DFT results

Ba3PbS4 in Pm-3m | r2SCAN+rVV10, averaged at 300 K | average effective mass of holes: 0.31 m0
GaAlO3 in Pna2_1 | r2SCAN, averaged at 300 K, over all directions | average effective mass of holes: 7.52 m0
HgZnSiO4 in I-4 | r2SCAN, averaged at 300 K, over all directions | average effective mass of holes: 2.48 m0
Ra2PbTiO6 in P4mm | r2SCAN, averaged at 300 K, over all directions | average effective mass of holes: 1.78 m0